We ran PBE+D3 on the (11-20) surface of Ga2Al3As4Sb (R3m) (6.1 Å thick layer) (remark: doubtful: it includes the strain energy of another functional's geometry) and found that its surface energy γ is 0.83 J m-2. In experiments on the (110) surface of GaP (F-43m), the surface energy is 1.9 J/m² (zinc-blende, (110) face). When the (110) surface of cubic gallium(III) phosphide (9.7 Å thick layer) is calculated with SevenNet-0 (machine-learned potential), the surface energy γ is 0.69 J m-2. We ran GGA-PBE on the (100) surface of α-rubidium tetrafluoroaluminate (P4/mbm) (5.2 Å thick layer) and found that its surface energy γ is 0.33 J m-2. When the (10-10) surface of HfRe2 (P63/mmc) (13.6 Å film) is calculated with GGA-PBEsol, the surface energy γ is 3.08 J m-2. We ran LDA on the (100) surface of Ga4AlP2As3 (I-4m2) (5.9 Å film) (remark: doubtful: it includes the strain energy of another functional's geometry) and found that its surface energy γ is 0.95 J m-2. We ran PBEsol+D3 on the (11-20) surface of Ga2AlP2As (P3m1) (4.0 Å thick layer) (remark: doubtful: it includes the strain energy of another functional's geometry) and found that its surface energy γ is 0.84 J m-2. When the (010) surface of Pb2ZrTiO6 (Amm2) (16.0 Å film) is calculated with MACE-MPA-0+D3(BJ) (machine-learned potential), the surface energy γ is 0.99 J m-2. We ran WC on the (100) surface of Pt-Cu-Al compound PtCuAl4 (I422) (12.2 Å thick layer) and found that its surface energy γ is 1.65 J m-2. We ran PET-MAD-S 1.6 (machine-learned potential) on the (100) surface of ZrTiGe2Si2 (C2) (10.9 Å thick layer) and found that its surface energy γ is 1.43 J m-2. We ran MACE-MPA-0 (machine-learned potential) on the (010) surface of Pb3GeSn2 (Imm2) (20.9 Å thick layer) and found that its surface energy γ is 0.39 J m-2. We ran GGA-PBE on the (11-20) surface of Al5PAs4 (R3m) (4.0 Å film) and found that its surface energy γ is 0.58 J m-2. When the (001) surface of nickel monosilicide (Pmmn) (18.7 Å thick layer) is calculated with LDA (remark: doubtful: it includes the strain energy of another functional's geometry), the surface energy γ is 2.23 J m-2. When the (001) surface of Pt-Sn compound PtSn4 (Ccce) (9.6 Å thick layer) is calculated with PET-OMat-S (machine-learned potential), the surface energy γ is 0.54 J m-2. When the (10-10) surface of Zn3SSe2 (P63mc) (3.4 Å thick layer) is calculated with GGA-PBE, the surface energy γ is 0.23 J m-2. As measured, Cu (Fm-3m) has a mean surface energy of 1.725 J/m² (crystal-vapor). We ran EAM (force field) on the (111) surface of fcc copper (4.1 Å thick layer) and found that its surface energy γ is 1.24 J m-2. Experimentally, Si3N4 (phase not stated) has a mean surface energy of 1.8 J/m² (clean powder). We ran r²SCAN on the (0001) surface of β-silicon nitride (7.3 Å thick layer) (remark: doubtful: it includes the strain energy of another functional's geometry) and found that its surface energy γ is 3.00 J m-2. When the (110) surface of zinc-blende iron mononitride (22.1 Å thick layer) is calculated with RPBE (remark: doubtful: it includes the strain energy of another functional's geometry), the surface energy γ is 1.63 J m-2. We ran GGA-PBEsol on the (010) surface of hafnium zirconium titanium nitride Hf2ZrTi2N5 (Imm2) (8.8 Å thick layer) and found that its surface energy γ is 1.59 J m-2. When the (11-20) surface of Co-Ag-Al compound CoAgAl4 (R-3m) (6.2 Å thick layer) is calculated with AM05 (remark: doubtful: it includes the strain energy of another functional's geometry), the surface energy γ is 1.44 J m-2. When the (11-20) surface of wurtzite indium(III) nitride (P63mc) (7.2 Å thick layer) is calculated with r²SCAN, the surface energy γ is 1.51 J m-2. We ran r²SCAN on the (111) surface of Ca2Si (Fm-3m) (12.4 Å film) and found that its surface energy γ is 0.55 J m-2. We ran r²SCAN on the (110) surface of Cs2Ga2Br3Cl3 (Fmm2) (15.0 Å thick layer) (remark: doubtful: it includes the strain energy of another functional's geometry) and found that its surface energy γ is 0.15 J m-2. We ran GGA-PBE on the (001) surface of Ta3Ge2Si4 (C2) (13.3 Å thick layer) and found that its surface energy γ is 1.98 J m-2. In the lab, TiC (Fm-3m) shows a mean surface energy of 1.19 J/m² (face). When the (001) surface of rock-salt titanium monocarbide (6.4 Å thick layer) is calculated with MEAM (force field), the surface energy γ is 2.96 J m-2.